First-principles data

- Cs₂SnHg₂Te₄ [C2/m]: r²SCAN+rVV10 enthalpy of formation -0.64 eV atom⁻¹